Computed values

[PBEsol] MgPb4S3Se2 (I4/mmm): conduction-band effective mass = 0.24 m_0
[r²SCAN] V3GaC (Pm-3m): volume per atom = 12.6 Å^3/atom
[SevenNet-0 (machine-learned potential)] tetragonal Cu₂Co₈In₅Ga (No. 139): lowest ω_opt(Γ) (< 0 if imaginary) = -73.59 cm-1
[rVV10] C3H3N7O3 (P-1), +1.6% biaxial strain in the (100) plane: strain energy = 0.462 meV/atom, direction-averaged in-plane stress σip (positive for tension) = 0.400 GPa
[MACE-MPA-0 (machine-learned potential)] tetragonal ordered Ge₀.₆₂₅Si₀.₃₇₅ (No. 115): compression modulus = 79 GPa
[PET-MAD-S 1.6 (machine-learned potential)] tetragonal NbW₂Al₅ (No. 123) (remark: doubtful: the cell is unstable against strain in DFT): c11 = 137.1 GPa, c12 = 205.9 GPa, c13 = 100.9 GPa, c33 = 242.3 GPa, c44 = 75.77 GPa
[r²SCAN] tetragonal cobalt(III) oxyfluoride (No. 92) (remark: not the ground state): mass per unit volume = 5.367 g/cm3, avg. NN distance rNN = 1.828 Å, lattice constant a = 4.384 Å, lattice constant c = 6.048 Å, average distance from the Co site to its 6 nearest neighbors = 1.933 Å
[r²SCAN] monoclinic Na₂ScPSe₂S₂ (No. 10): volume per atom = 20.9 Å^3/atom
[HSE06+BSE] triclinic C₁₈H₁₆Cl₂N₄O₂Se₂ (No. 2): Eb^exc of the direct-exciton ground state = 1.435 eV
[HSE06] cubic Mn₄Rh₄Ir₃RuSi₄ (No. 215): density of electronic states g(E) within roughly 0.4 eV on either side of the Fermi level = 0.116 states/eV per atom, spin polarization near the Fermi level = 74.88 %, largest on-site spin moment = 4.065 μ_B
[HSE06] orthorhombic V₆Cr₅In (No. 71), same cell size and shape as V₆Cr₅Al (remark: doubtful: the average over energy may be far from the value at the Fermi level itself, and can even change the other way): density of electronic states g(E) within roughly 0.4 eV on either side of the Fermi level = 0.585 states/eV per atom
[DD-RSH-CAM] rhombohedral BiWN₃ (No. 161): theoretical electronic band gap = 1.67 eV
[LDA] tetragonal K₃MnCl₅ (No. 140), FM ordering (remark: doubtful: it includes the strain energy of another functional's geometry): formation energy from the elements = -1.74 eV atom⁻¹
[r2SCAN+rVV10] Ge2N2O (Imm2), +2% biaxial strain in the (100) plane: conduction-band effective mass = 0.32 m_0
[Hartree-Fock] tetragonal Ba₂CdSe₂F₂ (No. 115), under +1.2% shear between [100] and [001]: median photon energy of the optical transitions = 13.72 eV
[r2SCAN+D3(BJ)] C3H7PO2 (P-1), at 3 GPa: harmonic average of the effective mass of holes over crystal directions = 1.743 m_0
[PBEsol] W2Co3PtNi2 (Pmm2), +0.75% uniaxial strain along [001]: density of electronic states g(E) within roughly 0.2 eV on either side of the Fermi level = 0.791 states/eV per atom, strain energy = 0.495 meV/atom, uniaxial normal stress (compression negative) = 1.817 GPa
[SevenNet-0 (machine-learned potential)] orthorhombic Ti₂TaRu (No. 40): polycrystalline shear modulus in the Voigt-Reuss-Hill approximation = 32.27 GPa, VRH-averaged elastic modulus E = 91.48 GPa, Poisson's ratio (Voigt–Reuss–Hill average) = 0.417, polycrystalline P-wave velocity = 4.841 km s⁻¹, transverse acoustic velocity vT in polycrystalline form = 1.823 km s⁻¹, ΘD (elastic) = 243.7 K
[HSE06] monoclinic ordered Y₂S₀.₅Se₂.₅ (No. 12), same cell size and shape as Sc₄SSe₅ (remark: doubtful): theoretical smallest direct gap = 0.301 eV
[PBEsol] rhombohedral Li₂InBiBr₆ (No. 148): transverse acoustic velocity vT in polycrystalline form = 1.348 km s⁻¹, ΘD (elastic) = 141.0 K
[HISS] triclinic Li₇In (No. 2): ΘD (elastic) = 281.6 K
[HSE06] orthorhombic Li₂CdGeSe₂Te₂ (No. 42): theoretical smallest direct gap = 1.432 eV
[r²SCAN] cubic Ba₄Al₆O₁₂Te (No. 217): lattice constant a = 9.605 Å, mass per unit volume = 3.863 g/cm3, avg. NN distance rNN = 1.999 Å
[PBEsol+DMFT] Fe9Co2Pd (P4/mmm): largest paramagnetic-state d-shell local moment at long times = 2.338 μ_B, largest instantaneous d-shell magnetic moment = 2.640 μ_B
[mBJ] rhombohedral Sr₈SnPbO₁₂ (No. 148): theoretical electronic band gap = 3.53 eV
[MACE-MPA-0 (machine-learned potential)] tetragonal Rb₂Ga₂PbSn (No. 99) (remark: without LO-TO splitting): maximum zone-center phonon frequency (no LO-TO splitting) = 133 cm-1
[PBEsol] hexagonal Sc₄InC₂Pb (No. 187): compression modulus = 92 GPa
[r²SCAN] trigonal In₂SnSTe₂ (No. 156): formation energy from the elements = -0.36 eV atom⁻¹
[r²SCAN] SnPtS4 (P-4m2): volume per atom = 22.1 Å^3/atom
[HSE06] monoclinic Cs₂CuTe₂ (No. 12) (remark: doubtful: it includes the strain energy of another functional's geometry): formation energy from the elements = -0.72 eV atom⁻¹
[HSE06] NiVO4 (P2/c): largest on-site spin moment = 0.952 μ_B
[rSCAN] cubic elemental sulfur (No. 221), pressurized to 1.5 GPa (remark: doubtful): ⟨vF⟩ = 15.44 10⁵ m/s